Calculated properties

Within r²SCAN+rVV10, NaMg4Bi3 in R-3m is found to have a volume of 29.4 Å3/atom.

VMoSe2S2 in P-6m2 was studied in r²SCAN+rVV10, where its plasma energy equals 0.74 eV, its root mean square (RMS) electron velocity on the Fermi surface equals 1.51 ×10⁵ m/s, its ρ·λ equals 153 ×10⁻¹⁶ Ω m², its ħω_p,min equals 0.40 eV, its maximum plasma frequency equals 0.87 eV and its figure of merit ρλ along the optimal transport axis equals 111 ×10⁻¹⁶ Ω m².

Ca3Zn3Si in C2/m, no. 12 was studied in DFT (r2SCAN), where its ε″ (interband, 0.5 eV) equals 46, its ε″ (interband, 0.75 eV) equals 27, its ε″ (interband, 1 eV) equals 30, its ε″ (interband, 1.25 eV) equals 24, its ε″ (interband, 1.5 eV) equals 17 and its ε″ (interband, 2 eV) equals 15.

RaMnOsO6 in C2 was studied in r²SCAN+U, where its avg. Bader charge (Ra) equals 1.75 e, its avg. Bader charge (Mn) equals 2.00 e, its avg. Bader charge (Os) equals 2.54 e and its avg. Bader charge (O) equals -1.05 e.

Within DFT (r2SCAN), MgAl3 in P63/mmc, no. 194 is found to have a partial DOS of Al 3p states at E_F per eV and Al atom of 0.34.

KTlCdF4 in I4mm, no. 107 was studied in r²SCAN shifted to the HSE06 gap, where its zero-frequency electronic refractive index equals 1.64, its clamped-ion dielectric permittivity ε(∞) equals 2.70, its refractive index n (λ = 589 nm) equals 1.67, its birefringence in the long-wavelength limit equals 0.012, its optical birefringence at 589 nm equals 0.010 and its Abbe number V_d equals 34.

Within DFT (r2SCAN), Pt9Zn2Ga in P4/mmm is found to have an ε″ (interband, 0.5 eV) of 53, an ε″ (interband, 0.75 eV) of 35, an ε″ (interband, 1 eV) of 33, an ε″ (interband, 1.25 eV) of 29, an ε″ (interband, 1.5 eV) of 27 and an ε″ (interband, 2 eV) of 31.

Within r²SCAN+U, NiTi2O5 in Cmcm, no. 63 is found to have a density of states effective mass for electrons of 4.5 m₀, a N_c at 300 K of 2.4e+20 cm^-3, an energy distance to the next-lowest conduction band with the same spin orientation of 0.04 eV, a valence-band hole effective mass of 2.2 m₀, a m*_DOS,h of 2.4 m₀ and a valence-band effective DOS at 300 K of 9.4e+19 cm^-3.

Y5Ir2Ge in I4/mcm was studied in DFT (r2SCAN), where its avg. Bader charge (Y) equals 1.47 e, its avg. Bader charge (Ir) equals -2.48 e and its avg. Bader charge (Ge) equals -2.31 e.

Sr2AuRhO6 in C2/m, no. 12 was studied in DFT (r2SCAN), where its formation energy relative to the convex hull equals 60 meV/atom, its cohesive energy equals 4.57 eV atom⁻¹, its ρ equals 6.87 g/cm3 and its energy of formation including the spin-orbit interaction equals -1.628 eV atom⁻¹.

Within r²SCAN+rVV10, BaMgS2 in Cmcm, no. 63 is found to have a volume of 26.0 Å3/atom.

Within DFT (r2SCAN), Ni6Cu3Al in P21/m is found to have a formation enthalpy of -0.10 eV atom⁻¹.